PBEsol on HSE06 bands + spin-orbit coupling run on boron nitride in F4̄3m, cubic, (111) biaxial strain, ε = +2% finished: directionally averaged electron mobility at room temperature = 822.0 cm²/Vs, electron mobility (strain-plane average, 300 K) = 783.9 cm²/Vs, electron mobility perpendicular to the strained plane at room temperature = 898.1 cm²/Vs, isotropically averaged hole mobility (T = 300 K) = 340.0 cm²/Vs, μ_h (strain-plane average, 300 K) = 176.9 cm²/Vs, hole mobility μ_⊥ at room temperature (perpendicular to the strain plane) = 666.1 cm²/Vs [measured: BN (zincblende, F-43m): electron mobility = 200 cm²/(V s) (n-type, highest achieved, donor density 6e16 cm-3); unstrained BN (cubic, F-43m): hole mobility = 500 cm²/(V s) (300 K)]
HSE run on rock-salt SrSe in Fm-3m, -3.6% biaxial strain in the (001) plane finished: calculated E_g (direct) = 3.456 eV [measured: unstrained SrSe (NaCl structure, Fm-3m): smallest direct gap = 4.47 eV (2 K, at X)]